First-principles data

- bare Cu(111) slab, full inhibitor layer of pivalic acid (bound by tBuCOOH → C5H9O2* + ½ H2), grafting density 3.4 molecules/nm², 1.48 nm² simulation cell: r²SCAN+rVV10 mean length of the O-Cu bonds to the surface 1.98 Å, mean Bader charge of a molecule's largest adsorbed fragment -0.66 e, change in the cell's dipole moment from the uninhibited surface (positive if its positive end points outward) 0.71 e Å